DFT results

HSE06 run on Ta2Ti3N5 (P-6m2, No. 187) finished: total magnetic moment per atom = 0.30 μB per atom